DFT results

## K2SrBe2F8 (R-3m), Li substituting for Be, 1 in 8
MACE-MPA-0 (machine-learned potential) results
substitution energy: 2.76 eV

## PtSiZr (#62), In$_{Si}$, 1 in 8
optPBE-vdW results
substitution energy: 2.04 eV

## BeMgSe$_2$ (#8), Po$_{Se}$ (next to 1 Be), 1 in 24
r2SCAN meta-GGA results
substitution energy: 2.02 eV

## MgO$_3$Si ilmenite, Ru$_{Mg}$, 1 in 14
r2SCAN meta-GGA results
substitution energy: 6.14 eV

## Ti2Zn5Sn (Pbam), Ag substituting for Zn (site 3 of 3), 1 in 20
HSE06 hybrid DFT results
substitution energy: 0.60 eV

## GeHf$_2$O$_8$Sn (#35), Ga$_{Sn}$, 1 in 4
DFT (PBEsol) results
substitution energy: 1.39 eV

## Li$_7$O$_6$Ta (#146), Sn$_{Li}$ (site 1 of 3), 1 in 14
r2SCAN meta-GGA results
substitution energy: 6.28 eV

## Al$_3$As$_2$InSb$_2$ (#156), Ge$_{As}$ (next to 4 Al), 1 in 8
HSE06 hybrid DFT results
remark: doubtful: it includes the strain energy of another functional's geometry
substitution energy: 1.39 eV